Computed values

| Crystal | Space group | System | Functional | Formation energy [eV/atom] | experimental value |
|---|---|---|---|---|---|
| BaSiO3 | C2/c | - | DFT-r2SCAN | -3.24 | BaSiO3 (P212121): formation enthalpy = -1623.6 kJ/mol (298 K) |
| Ag2PdPt3S8 | P2/m, No. 10 | - | r2SCAN+rVV10 | -0.36 | - |
| alpha-KHF2 | - | - | r2SCAN+rVV10 | -2.47 | formation enthalpy = -221.72 kcal/mol (α, 298 K) |
| Hf3InC | Pm-3m, No. 221 | no spin | DFT-r2SCAN | -0.55 | - |
| Y3CuO | Cmcm | - | DFT-r2SCAN | -1.35 | - |
| WO(P2O7) | C2/m | - | r2SCAN+rVV10 | -2.29 | - |
| K2ZnCl4 | Pnma, No. 62 | - | r2SCAN+rVV10 | -1.96 | - |
| Zn4BeS5 | I-4m2, No. 119 | - | r2SCAN+rVV10 | -1.00 | - |
| Bi2O2(SO3) | Aem2, No. 39 | - | r2SCAN+rVV10 | -1.40 | - |
| CaAg2Se2 | P-3m1, No. 164 | - | DFT-r2SCAN | -0.99 | - |
| Hf2CSb | P63/mmc, No. 194 | - | DFT-r2SCAN | -0.83 | - |
| Pd2Sb | Cmc21, No. 36 | - | DFT (LDA) | -0.46 | - |
| Th5AsSe4 | Immm | - | r2SCAN+rVV10 | -1.72 | - |
| Hg16Cd16O31Te | Cm, No. 8 | - | DFT-r2SCAN | -0.81 | - |
| CuGa(SO4)2 | C2/m, No. 12 | - | DFT-HSE06 | -1.38 | - |
| Sm2PdO4 | I4/mmm, No. 139 | - | DFT-r2SCAN | -2.80 | - |